Calculated properties

## C6H6Cl2KNO3S [P21/c]
r²SCAN+rVV10 results
shear modulus: 7.5 GPa
Young's modulus: 19.4 GPa
Poisson ratio: 0.30
density: 1.91 g/cm³
hydrostatic bulk modulus: 15.6 GPa
universal anisotropy index: 1.2

## Ti3AuC2 MAX phase
DFT (r2SCAN) results
mean Bader charge (Ti): 1.66 e
mean Bader charge (Au): -1.10 e
mean Bader charge (C): -1.94 e